Simulation summary

Compound & Space group & Case & Functional & Remark & Result \\
\hline
Ge$_2$LaPd & Cmcm & - & PET-MAD-S 1.6 (machine-learned potential) & - & volume 21.1 Å³ per atom \\
K2NiF4-type K2CoF4 & I4/mmm & (001) surface, 19.6 Å film & DFT-LDA & - & density of states within about 0.2 eV of the Fermi level 0.642 states/eV per atom; spin polarisation near the Fermi level -97.60 %; largest spin moment on one atom 2.629 μB \\
Al$_9$CoMoNb & P312 & zinc on the aluminum site (site 3 of 4), substitution level 1/27 & r2SCAN+SOC & - & density of states within about 0.4 eV of the Fermi level 0.627 states/eV per atom \\
Ca$_2$MgSTe$_2$ & Immm & - & DSH & - & computed band gap 3.19 eV \\
Ba$_4$GeI$_2$Te & P2/m & - & SG4 & - & shear modulus (Hill average) 11.75 GPa; Young's modulus (Hill average) 29.61 GPa; Poisson's ratio (Hill average) 0.260; longitudinal speed of sound in a polycrystal 2.712 km/s; transverse speed of sound in a polycrystal 1.544 km/s; elastic Debye temperature 146.7 K \\
Se$_2$Te & R-3m & sheet, 3L & HSE06+D3 & - & computed smallest direct gap 0.942 eV \\
AtTl & Fm-3m & - & r²SCAN & - & lattice constant a 7.162 Å \\
PbSe$_8$Sn$_5$ & C2/m & - & r2SCAN+rVV10 & - & density of states within about 0.4 eV of the Fermi level 0.440 states/eV per atom \\
AuMg$_6$Pt$_5$ & P2/m & - & r2SCAN+SOC & - & density of states within about 0.4 eV of the Fermi level 0.227 states/eV per atom \\
AsCr$_3$ & Pm-3n & neutral interstitial hydrogen atom, 32-atom cell, chemical potentials of the pure elements & SevenNet-l3i5 (machine-learned potential) & - & formation energy 1.08 eV \\
Ba2BiTaO6 & C2/m & Ru substituting for Ta, 1 in 4 & GGA-PBEsol & - & substitution energy 7.21 eV \\
HfN$_4$TiZr$_2$ & P-6m2 & (11-20) slab, 4.6 Å thin film & optB88-vdW & doubtful: it includes the strain energy of another functional's geometry & surface energy 2.72 J/m² \\
LaNiGa3 & I-4m2 & - & MACE-MPA-0 (machine-learned potential) & - & volume 18.9 Å³ per atom \\
Ca$_2$P$_3$Pt$_7$Zn & I-4m2 & neutral vacancy on the platinum sublattice (site 1 of 4), 26-atom cell, chemical potentials of the pure elements & r²SCAN & - & formation energy 1.47 eV \\
NbRhNi4 & F-43m & neutral Rh-on-Nb antisite, 24-atom cell, from the pure elements & r²SCAN & - & formation energy 1.89 eV \\
YScAlN3 & Cm & - & HSE & - & density 4.814 g/cm³; mean distance to the nearest neighbour 2.127 Å; lattice constant a 16.34 Å; lattice constant b 3.145 Å; lattice constant c 5.720 Å; β of the conventional cell 107.8 ° \\